Formula & Space group & Method & Mean distance from Na to its 4 nearest neighbours [Å] \\
\hline
Na$_2$TaNbO$_6$ & No. 5 & PBEsol & 2.327 \\